Simulation summary

r2SCAN gives Mg4Rh2GaAl (space group No. 187) an optical reflectivity R at 450 nm of 55 %, an optical reflectivity R at 550 nm of 55 %, an optical reflectivity R at 633 nm of 51 % and an optical reflectivity R at 650 nm of 52 %.
r2SCAN predicts that V6Mo5As (space group Immm) has an optical reflectivity R at 450 nm of 59 %, an optical reflectivity R at 550 nm of 58 %, an optical reflectivity R at 633 nm of 61 % and an optical reflectivity R at 650 nm of 61 %.
r2SCAN predicts that NbPd3 (space group No. 194) has an optical reflectivity R at 450 nm of 62 %, an optical reflectivity R at 550 nm of 61 %, an optical reflectivity R at 633 nm of 64 % and an optical reflectivity R at 650 nm of 64 %.
r2SCAN predicts that TaPd6Au (space group No. 123) has an optical reflectivity R at 450 nm of 63 %, an optical reflectivity R at 550 nm of 65 %, an optical reflectivity R at 633 nm of 65 % and an optical reflectivity R at 650 nm of 64 %.
r2SCAN gives HfZr2Au (space group No. 123) an optical reflectivity R at 450 nm of 53 %, an optical reflectivity R at 550 nm of 65 %, an optical reflectivity R at 633 nm of 65 % and an optical reflectivity R at 650 nm of 64 %.
r2SCAN predicts that PrIrGe2 (space group No. 71) has an optical reflectivity R at 450 nm of 44 %, an optical reflectivity R at 550 nm of 42 %, an optical reflectivity R at 633 nm of 44 % and an optical reflectivity R at 650 nm of 45 %.
r2SCAN gives Sc2Zn3In3 (space group No. 6) an optical reflectivity R at 450 nm of 54 %, an optical reflectivity R at 550 nm of 61 %, an optical reflectivity R at 633 nm of 60 % and an optical reflectivity R at 650 nm of 60 %.
r2SCAN predicts that Zr4SbAs2P (space group No. 187) has an optical reflectivity R at 450 nm of 42 %, an optical reflectivity R at 550 nm of 48 %, an optical reflectivity R at 633 nm of 55 % and an optical reflectivity R at 650 nm of 56 %.
r2SCAN gives CaZn2Al2 (space group No. 139) an optical reflectivity R at 450 nm of 59 %, an optical reflectivity R at 550 nm of 57 %, an optical reflectivity R at 633 nm of 54 % and an optical reflectivity R at 650 nm of 53 %.
r2SCAN gives YPdZn (space group No. 63) an optical reflectivity R at 450 nm of 42 %, an optical reflectivity R at 550 nm of 59 %, an optical reflectivity R at 633 nm of 66 % and an optical reflectivity R at 650 nm of 66 %.
r2SCAN predicts that Nb5Mo4Pt (space group P4/mmm) has an optical reflectivity R at 450 nm of 57 %, an optical reflectivity R at 550 nm of 60 %, an optical reflectivity R at 633 nm of 65 % and an optical reflectivity R at 650 nm of 66 %.
r2SCAN gives Ca5Ge2Si (space group No. 140) an optical reflectivity R at 450 nm of 52 %, an optical reflectivity R at 550 nm of 50 %, an optical reflectivity R at 633 nm of 40 % and an optical reflectivity R at 650 nm of 40 %.
r2SCAN predicts that Ba2Ir2InSn3 (space group Cm) has an optical reflectivity R at 450 nm of 40 %, an optical reflectivity R at 550 nm of 42 %, an optical reflectivity R at 633 nm of 48 % and an optical reflectivity R at 650 nm of 49 %.
r2SCAN gives YGa2Sn2 (space group Cmcm) an optical reflectivity R at 450 nm of 73 %, an optical reflectivity R at 550 nm of 71 %, an optical reflectivity R at 633 nm of 73 % and an optical reflectivity R at 650 nm of 74 %.
r2SCAN gives Cr2C (space group No. 164) an optical reflectivity R at 450 nm of 56 %, an optical reflectivity R at 550 nm of 61 %, an optical reflectivity R at 633 nm of 59 % and an optical reflectivity R at 650 nm of 58 %.
r2SCAN gives SrAu5Ge2 (space group No. 71) an optical reflectivity R at 450 nm of 48 %, an optical reflectivity R at 550 nm of 59 %, an optical reflectivity R at 633 nm of 59 % and an optical reflectivity R at 650 nm of 58 %.
r2SCAN predicts that Zr2NiP (space group No. 11) has an optical reflectivity R at 450 nm of 45 %, an optical reflectivity R at 550 nm of 42 %, an optical reflectivity R at 633 nm of 46 % and an optical reflectivity R at 650 nm of 47 %.
r2SCAN predicts that La2Cu4Zn5 (space group No. 69) has an optical reflectivity R at 450 nm of 53 %, an optical reflectivity R at 550 nm of 56 %, an optical reflectivity R at 633 nm of 59 % and an optical reflectivity R at 650 nm of 59 %.
r2SCAN gives Zr2Zn2Ga (space group No. 12) an optical reflectivity R at 450 nm of 43 %, an optical reflectivity R at 550 nm of 48 %, an optical reflectivity R at 633 nm of 50 % and an optical reflectivity R at 650 nm of 50 %.
r2SCAN gives Au2InAl2 (space group No. 194) an optical reflectivity R at 450 nm of 67 %, an optical reflectivity R at 550 nm of 57 %, an optical reflectivity R at 633 nm of 58 % and an optical reflectivity R at 650 nm of 60 %.
r2SCAN gives Pd5AuAl (space group P4/mmm) an optical reflectivity R at 450 nm of 52 %, an optical reflectivity R at 550 nm of 56 %, an optical reflectivity R at 633 nm of 59 % and an optical reflectivity R at 650 nm of 60 %.
r2SCAN gives Mg14GaSi (space group No. 38) an optical reflectivity R at 450 nm of 87 %, an optical reflectivity R at 550 nm of 86 %, an optical reflectivity R at 633 nm of 86 % and an optical reflectivity R at 650 nm of 86 %.
r2SCAN gives Sc2RuPtGa4 (space group No. 38) an optical reflectivity R at 450 nm of 50 %, an optical reflectivity R at 550 nm of 48 %, an optical reflectivity R at 633 nm of 55 % and an optical reflectivity R at 650 nm of 55 %.
r2SCAN gives Y2IrPd3Ge4 (space group No. 115) an optical reflectivity R at 450 nm of 45 %, an optical reflectivity R at 550 nm of 49 %, an optical reflectivity R at 633 nm of 59 % and an optical reflectivity R at 650 nm of 60 %.